DFT results

According to DFT-HSE06, an aluminum–tantalum defect pair (Al$_{Zr}$–Ta$_{Zr}$) in monoclinic zirconium oxide (space group P2$_1$/c) (charge +1, spin 1/2, about C1 symmetry, nucleus: Al with 6 O at 1.85 to 2.07 Å, part of the defect, 2.07 Å from the atom with the most spin) (remark: a lower, rearranged state exists; the isotropic part lacks core polarization) has a smallest-magnitude principal value of the ²⁷Al hyperfine tensor of -15.0 MHz, an aluminum-27 A-tensor principal value ranked second by magnitude of -17.6 MHz and a largest-magnitude principal value of the ²⁷Al hyperfine tensor of -17.7 MHz.
At the DFT-r2SCAN level, the •Ga≡N3 defect near the interface of SiO$_2$ on polar-face Al$_{0.25}$Ga$_{0.75}$N (0.6 Å into the Al0.25Ga0.75N from interface 1, the metal face, (0001), of Al0.25Ga0.75N against SiO2, total charge 0, reaction: Ga• + H2O → Ga-OH + H) (remark: one path at one site in one model; the released atom ends up bonded, not free; more than one step, with one saddle converged; the products have a lower arrangement; not checked against measurements) shows a reverse reaction barrier of 0.03 eV.